First-principles data

formula & space group & method & remark & net magnetization [μB/atom] \\
\hline
tetragonal RbNaCdTe2 & I-4m2, no. 119 & HSEsol & - & 0.00 \\
BaCu3V2O8(OH)2 & C2/m & DFT-r2SCAN & - & 0.00 \\
monoclinic Rb3VCl5 & P21/m, no. 11 & r²SCAN+rVV10 & - & 0.00 \\
Rb2TlInH4 & Amm2 & DFT-r2SCAN & - & 0.00 \\
trigonal Rb3Y2Cl9 & P321, no. 150 & r²SCAN+rVV10 & - & 0.00 \\
trigonal Ac2ThO4Br2 & P-3m1, no. 164 & r²SCAN+rVV10 & - & 0.00 \\
orthorhombic Mn3Co3B2 & Amm2, no. 38 & DFT-r2SCAN & - & 1.73 \\
MnThV2O8 & I-4m2 & r²SCAN+U & - & 0.00 \\
tetragonal TaNiOs2 & P4/mmm, no. 123 & DFT-r2SCAN & - & 0.00 \\
monoclinic ZnTh2TiP2N8 & C2, no. 5 & DFT-PBEsol & - & 0.00 \\
ZnVF6 & P-1 & r²SCAN+U & the magnetic order is undecided & 0.12 \\
KTeF5 & I4mm & PBE0 & - & 0.00 \\
orthorhombic Cs3NbSn3Sb2 & Cmcm, no. 63 & DFT-r2SCAN & - & 0.00 \\
hexagonal HfAuAl & P63mc, no. 186 & DFT-r2SCAN & - & 0.00 \\
ErYN2 & R-3m & r²SCAN+rVV10 & 4f moments left out & 0.00 \\
orthorhombic CsLiFe2O4 & Pma2, no. 28 & DFT-r2SCAN & - & 0.00 \\
monoclinic ScNbCo2Sb2 & Cm, no. 8 & DFT-PBE & - & 0.00 \\
RbYbO2 & R-3m & DFT-r2SCAN & - & 0.25 \\
trigonal KAu3O2 & P-3m1, no. 164 & rev-vdW-DF2 & - & 0.00 \\
orthorhombic Sr4Fe4O11 & Cmmm, no. 65 & r²SCAN+U & - & 0.00 \\
trigonal BeB2N2 & P3m1, no. 156 & DFT-HSE06 & - & 0.00 \\
NiVReO6 & P42nm & DFT-r2SCAN & - & 0.00 \\
monoclinic SnO(OH)2 & Cm, no. 8 & r²SCAN+rVV10 & - & 0.00 \\
rhombohedral GdBrF2 & R-3m, no. 166 & r²SCAN+rVV10 & - & 1.75 \\